We ran r2SCAN meta-GGA on LaCoGe$_2$ in Cmcm (element: Co) and found that its average Co 2p3/2 screening shift is -0.26 eV.